Calculated properties

According to r2SCAN+rVV10, Na on As's site in As2Se3 in C2/m (on the 4i site with 3 Se neighbours at a mean 2.47 Å) has a distance from the Na atom to its nearest neighbour, Se (charge 0) of 2.93 Å, a displacement of the Na atom from the lattice site (charge 0) of 0.64 Å, a distance from the Na atom to its nearest neighbour, Se (charge -2) of 2.88 Å and a displacement of the Na atom from the lattice site (charge -2) of 0.63 Å.

At the RPBE//rev-vdW-DF2 level, SiH2CH3 on Ni/Si-terminated NiSi(111) (remark: the same calculation in rev-vdW-DF2 missed its lab check) shows a formation energy (against CH4(g), SiH4(g) and H2(g)) of -0.15 eV.

According to scalar-relativistic MP2, an isolated pair of neutral B and Au atoms (lowest electronic state found, relative to the separate atoms) (remark: not checked against measurements) has an interaction energy (0.5 Å apart) of 632.2 eV, an interaction energy (0.6 Å apart) of 361.6 eV, an interaction energy (0.7 Å apart) of 211.5 eV, an interaction energy (0.8 Å apart) of 122.7 eV, an interaction energy (0.9 Å apart) of 71.57 eV and an interaction energy (1 Å apart) of 41.61 eV.

According to HSE06 (partly with r2SCAN force constants) + T-matrix and Boltzmann transport, Ge_Sb in zinc-blende gallium antimonide in F-43m (charge -1, no free-carrier scattering, 1e20 defects/cm³) (remark: the same calculation in r2SCAN missed its lab check on dopants that give free carriers; the defect's scattering is probably a little low) has a mean phonon-defect scattering rate (0.5 THz) of 0.0088 ns⁻¹, a mean phonon-defect scattering rate (1 THz) of 0.18 ns⁻¹, a mean phonon-defect scattering rate (1.5 THz) of 2.8 ns⁻¹, a mean phonon-defect scattering rate (2 THz) of 14 ns⁻¹ and a mean phonon-defect scattering rate (3 THz) of 5.6 ns⁻¹.

At the GGA-PBEsol level, the band of the Si-H stretch of SiH bonded to Cl and two Ge (one mode per cell) at the reacting site before the step Cl* + H* → HCl(g) (with both atoms from the first of two neighbouring top atoms that aren't dimerised (SiH-Cl and SiH-H); each site atom also has an outer H) on otherwise H-covered Ge(001)-2×1, with its top layer of Si (2.6 nm² cell) (remark: not checked against measurements; rough, from few k-points) shows an infrared intensity (per cell, summed over both in-plane directions) of 310 km/mol.

According to HISS, Cu_Ga in β-gallia in C2/m (on the Ga site with 6 O neighbours at a mean 2.00 Å, net spin 2 μB at charge 0 and 1 μB at charge -1) (remark: such values missed their lab check) has a relaxation energy (charge 0, from the geometry of charge -1) of 1.05 eV, a Huang Rhys factor (charge 0, from the geometry of charge -1) of 20, an effective phonon energy (charge 0, along the 0/-1 configuration coordinate) of 46 meV, a relaxation energy (charge -1, from the geometry of charge 0) of 1.12 eV, a Huang Rhys factor (charge -1, from the geometry of charge 0) of 23 and an effective phonon energy (charge -1, along the 0/-1 configuration coordinate) of 43 meV.

At the r2SCAN-D4//ωB97X-D3(BJ) level, gaseous SnCl3(OiPr) (name: trichloro(isopropoxo)tin) (remark: not checked against measurements) shows a vertical ionization energy of 10.05 eV, a vertical electron affinity of 0.92 eV, an adiabatic electron affinity of 2.35 eV and an anion vertical detachment energy of 3.48 eV.

According to r2SCAN ΔSCF on r2SCAN+rVV10 geometries, a Si atom (in C3H9Si; bonded to 3 C, and to O of the surface) of the adsorbed product of the step O-H* + SiMe3(NMe2) → O-SiMe3* + HNMe2 on α-cristobalite SiO2(101) with 2.4 OSiMe3 and 2.4 OH per nm² (coverage 0.61 per nm²) (remark: not checked against measurements; one of several forms of this termination; the product may have lower forms) has a core-level Si 2p3/2 binding-energy shift (relative to Si bonded to N and 3 C in gaseous SiMe3(NMe2)) of -0.17 eV, an initial-state part of the Si 2p3/2 shift (relative to Si bonded to N and 3 C in gaseous SiMe3(NMe2)) of 0.48 eV and a final-state (screening) part of the Si 2p3/2 shift (relative to Si bonded to N and 3 C in gaseous SiMe3(NMe2)) of -0.65 eV.

According to r2SCAN meta-GGA, C at a vacancy trap on the Sc sublattice of scandium trialuminide (Al3Sc) in Pm-3m (C next to 4 Al and 1 Sc) (remark: rough, from a coarse k-mesh) has a relaxation volume of -1.1 Å³.

According to r2SCAN+rVV10, MoO2Cl2 adsorbed on Ru(0001)-(2×2)-O with 0.25 ML O in hcp hollows (coverage 0.99 per nm², intact) (remark: at best metastable, as a reacted form is lower in r2SCAN+rVV10) has a shortest bond from adsorbate Cl to surface Ru of 2.43 Å, a shortest bond from adsorbate O to surface Ru of 2.16 Å, a shortest bond from adsorbate Mo to surface O of 2.01 Å, a largest change in Mo-O bond length on adsorption of 0.239 Å and a largest change in Mo-Cl bond length on adsorption of 0.230 Å.

At the r2SCAN+rVV10 on rev-vdW-DF2 geometries level, an ordered monolayer of the alkyne C14H26 (R-C≡CH → RCC* + ½ H2, R = dodecyl) on (110) face of bare tungsten (4.04 molecules per nm², 2 per cell) (remark: this kind of calculation missed its lab check; such changes were mostly too negative) shows a change in work function on coating of -1.24 eV.

According to HSE06-D3//r2SCAN+rVV10, EtOH adsorbed on Si(100)-(2×1), with one F on each dimer atom (coverage 0.85 per nm², intact) (remark: not checked against measurements) has an adsorption energy (negative if bound) of -0.52 eV.